Crystal	Symmetry	System	Theory	Electron affinity χ [eV]
monoclinic MnSO3·3H2O	-	(10-1)-oriented surface, terminated by H (out of OH) over OH, OH, S, O (out of OH), H, O, Mn, OH2, O, O, OH2, Mn, O, H, OH, S, OH, OH, OH, OH, S, OH and H, from the bulk band edges	HSE06	0.58
monoclinic SrCu(OH)4·H2O	#13	(100)-oriented surface, terminated by H over O and H, from the bulk band edges	HSE06	0.97
triclinic C26H22Bi2Br6S4	#2	(-113)-oriented surface, terminated by H over H2S, from the bulk band edges	HSE06	3.46
orthorhombic LiBa2Cu3O6 (lithium barium copper oxide)	#69	(111)-oriented surface, terminated by O over LiCu2O3, from the bulk band edges	r2SCAN	3.67
tetragonal BaCrF4 (barium chromium fluoride)	#140	(101)-oriented surface, terminated by a half-occupied layer of Cr over F, from the bulk band edges	r2SCAN+U	1.46
SrVN2	P21/c	(100) surface, ending in Sr over N, from the bulk band edges	r2SCAN	1.65
monoclinic NiO12P4Zn	#15	(001)-oriented surface, terminated by O over O and O, from the bulk band edges	HSE06	3.94
triclinic CuGd2O14S2Te2	#2	(011)-oriented surface, terminated by a half-occupied layer of O over O, a half-occupied layer of S, O, a half-occupied layer of O and Gd, from the bulk band edges	r2SCAN	6.89
monoclinic Pb2Ti3O8 (lead titanium oxide)	#12	(31-1)-oriented surface, terminated by O over O and Ti, from the bulk band edges	HSE06	3.31
orthorhombic LaYSe3 (lanthanum yttrium selenide)	#62	(001)-oriented surface, terminated by Y over Se, from the bulk band edges	HSE06	3.85
hexagonal Ba6Y2Ti4O17 (barium yttrium titanium oxide)	#194	(10-10)-oriented surface, terminated by 2 O (out of Ba4Ti4O6) over 2 O, Ba4Ti4O4 (out of Ba4Ti4O6) and 8 O, from the bulk band edges	HSE06	2.19
monoclinic K2NaTlO3 (potassium sodium thallium oxide)	#14	(001)-oriented surface, terminated by O over 2 K, from the bulk band edges	HSE06	2.78
monoclinic GePbS4Tl2	#14	(30-2)-oriented surface, terminated by S (out of TlPbGeS3) over a half-occupied layer of TlS, Tl0.5Pb0.5Ge0.5S0.5 (out of TlPbGeS3), Tl0.5Pb0.5Ge0.5S2.5 (out of TlPbGeS3), a half-occupied layer of TlS, TlS, TlPbGeS2 (out of TlPbGeS3) and TlPbGeS3, from the bulk band edges	r2SCAN+rVV10	3.49
LaSbO4	P21/c	(11-2) surface, ending in half a plane of O over O, 2 O, half a plane of O and Sb2O, from the bulk band edges	r2SCAN	3.29
orthorhombic GdGaO3 (gadolinium gallium oxide)	#62	(100)-oriented surface, terminated by 2 O over Gd, from the bulk band edges	HSE06	1.98
trigonal InS3Si	#162	(0001)-oriented surface, terminated by 3 S over Si, from the bulk band edges	HSE06	4.59
Ba4WN4Cl2	P21/m	(100) surface, ending in half a plane of Ba over N, from the bulk band edges	HSE06	-0.01
petedunnite (CaZnSi2O6)	C2/c	(010) surface, ending in half a plane of O over Ca, from the bulk band edges	r2SCAN	2.37
triclinic C9H11Cd2NO13	#2	(010)-oriented surface, terminated by a half-occupied layer of H2O2 over H, from the bulk band edges	r2SCAN+rVV10	4.09
trigonal MnO6PdTe	#163	(10-12)-oriented surface, terminated by 2 O over 2 O and PdTe, from the bulk band edges	r2SCAN+U	5.46
Ba2SrO3	Fddd	(102) surface, ending in half a plane of Ba2O2 over BaSrO2, from the bulk band edges	r2SCAN	0.57
monoclinic Ge2NaO6V	#15	(110)-oriented surface, terminated by O over VO, from the bulk band edges	r2SCAN+U	4.06
cubic La3Au3Sb4 (lanthanum gold antimonide)	#220	(110)-oriented surface, terminated by a half-occupied layer of Sb over LaAu, from the bulk band edges	HSE06	4.02
orthorhombic LaPtO3 (lanthanum platinum oxide)	#57	(100)-oriented surface, terminated by LaO2 over O, from the bulk band edges	HSE06	4.49
zinc-blende BP	#216	(100)-oriented surface, terminated by a half-occupied layer of P over B, from the bulk band edges	HSE06	4.36
orthorhombic CdZnO2 (cadmium zinc oxide)	#33	(010)-oriented surface, terminated by O over CdZn, from the bulk band edges	r2SCAN	5.48
Ba2ZnS3	Pnma	(101) surface, ending in Ba over 2 S and BaS, from the bulk band edges	r2SCAN+rVV10	1.16
rhombohedral In7S10 (indium sulfide)	#155	(11-20)-oriented surface, terminated by S over 2 S, from the bulk band edges	r2SCAN+rVV10	4.35
MgTe	F-43m	(210) surface, ending in half a plane of Mg over Te, from the bulk band edges	HSE06	3.26
orthorhombic MgZnPtO4 (magnesium zinc platinum oxide)	#74	(110)-oriented surface, terminated by a half-occupied layer of Zn over 2 O, from the bulk band edges	r2SCAN	4.12
trigonal MgZnCoF6 (magnesium zinc cobalt fluoride)	#163	(10-10)-oriented surface, terminated by ZnF2 (out of ZnCoF4) over CoF2 (out of ZnCoF4) and Mg2F4, from the bulk band edges	r2SCAN+U	2.68
tetragonal Hg2P4SiSn	#82	(101)-oriented surface, terminated by a half-occupied layer of P over Hg, from the bulk band edges	r2SCAN	4.86